When Ni_Co (site 2 of 2) in orthorhombic LaYCo4 (Pmmm) (substitution level 1/16) is calculated with MACE-MPA-0 (machine-learned potential), the substitution energy is -0.27 eV.